{"compound": "pristine p(2×2)-reconstructed Si(100) with buckled dimers", "system": "surface Si atom (bonded to 3 Si, and to Cl of the adsorbate; 0.3 Å below the adsorbate-free surface's top heavy atom) beside the adsorbed product of the step HfCl4 → HfCl3* + Cl*, coverage 0.85 per nm²", "method": "PBEsol ΔSCF on r²SCAN+rVV10 geometries", "remark": "its lab check passed, but had no case like this; the product may have lower forms", "Si 2p3/2 BE (vs. E_vac of the adsorbate-free surface, one-point calibration to experiment) [eV]": 105.21, "Si 2p3/2 binding energy shift relative to the substrate peak [eV]": 0.87}